DFT results

* cubic SnNb3Ti4(310) surface [Im-3m, no. 229]: r2SCAN surface energy 2.08 J/m²
* rhombohedral ScKO2 [R-3m, no. 166]: r2SCAN net magnetic moment 0.00 μB per atom
* orthorhombic W2NbTaS8 [Pmm2, no. 25]: r2SCAN+D4 volume 19.0 Å³ per atom
* orthorhombic Fe3O4 [I212121, no. 24]: r2SCAN+U largest atomic moment 3.93 μB, magnetisation 0.62 T, lead of parallel spins over the best other order -178 meV per magnetic atom [observed: Fe3O4 (Fd-3m): ordered moment = 3.6 μB (single crystal, for Fe, 298 K, B (octahedral) site, possibly 1.2% Ti, room temperature uncertain); Fe3O4 (magnetite, Fd-3m): saturation magnetisation = 0.603 T (298 K)]
* ZnHfN [I4/mmm]: r2SCAN volume 14.7 Å³ per atom
* trigonal SnInSiSb [P3, no. 143]: r2SCAN+rVV10 formation energy -0.02 eV per atom
* triclinic SnPdNi2O5 [P1, no. 1]: r2SCAN+U+rVV10 volume 11.5 Å³ per atom
* orthorhombic Bi2O3 [Ama2, no. 40]: G0W0 with spin-orbit coupling calculated band gap 4.12 eV [observed: Bi2O3 (phase not stated): band gap = 2.8 eV (n-type electrode)]